PBE predicts that ScYSi2O7 (C2) has a mean Y-site bond distance (CN = 6) of 2.291 Å.
PBEsol gives Sc2InGaY2N6 (C2) a mean Y-site bond distance (CN = 6) of 2.354 Å.